Computed values

| compound | symmetry | case | theory | remark | result |
|---|---|---|---|---|---|
| trigonal CaIn2Ge2 | P-3m1 | - | PET-OMat-S (machine-learned potential) | - | atomic volume 25.9 Å³/atom |
| orthorhombic Ba6Au2Al (100) | Fmmm | 5.7 Å slab | r2SCAN+SOC | doubtful: it includes the strain energy of another functional's geometry | surface energy 0.39 J m⁻² |
| orthorhombic AuSn (001) | Pnma | 11.1 Å slab | DFT-HSE06 | - | work function 4.18 eV |
| tetragonal La6AgGa | I4/mmm | - | DFT (LDA) | - | theoretical E_g 0.00 eV |
| cubic Mn3GeC | Pm-3m | Zn dopant on a Ge site (ZnGe), sublattice concentration 1/7 | PBEsol+DMFT | - | largest screened d-shell local moment in the paramagnetic phase 1.111 Bohr magnetons; largest instantaneous d-electron local moment 2.188 Bohr magnetons |
| tetragonal VPd (001) | P4/nmm | 5.9 Å slab | DFT-HSE06 | - | work function 4.87 eV |
| hexagonal La2Cu3Ga6 | P-62m | - | PET-OMat-S (machine-learned potential) | - | formation enthalpy -0.42 eV/atom |
| ScHfRuNi | F-43m | Mn substituting for Ru, 1 in 8 | DFT-PBEsol | - | substitution energy E_sub 1.21 eV |
| triclinic Ag4Hg3Sn2Se9 | P1 | Au dopant on a Hg site (AuHg) (site 1 of 3), sublattice concentration 1/6 | PET-OMAD-S (machine-learned potential) | - | substitution energy E_sub 0.86 eV |
| trigonal AlSnO3 (10-11) | P-31m | 10.8 Å slab | DFT-r2SCAN | - | CBM depth below vacuum 5.25 eV |
| hexagonal GeSi2 | P6_3/mmc | neutral Ge vacancy defect (VGe), periodic cell with 36 atoms | DFT-r2SCAN | - | average outward movement of the atoms coordinating the defect site -0.311 angstrom; largest displacement magnitude among host-lattice atoms 0.414 angstrom |
| cubic Al | P4_132 | substitutional Ge dopant (GeAl) (site 1 of 2), sublattice concentration 1/40 | r2SCAN+D3(BJ)-ATM | doubtful | density of states within about 0.4 eV of the Fermi energy 0.360 states/eV per atom |